Simulation summary

According to DFT-HSE06, ReFeCoGe (space group F-43m) has a theoretical bandgap of 0.00 eV.
According to DFT-PBEsol, La2SbSe (space group Fd-3m) (-1.2% (001) biaxial strain) has an atomic volume of 29.7 Å3/atom.